Computed values

[DFT (PBE)] SiO₂ (space group P3₂21, no. 154), at 9 GPa: enthalpy difference with respect to the P3121 structure = 0.000 meV/atom
[DFT (PBEsol)] BPO₄ (space group I4̄, no. 82), at 15 GPa: enthalpy difference with respect to the P3121 structure = 18.20 meV/atom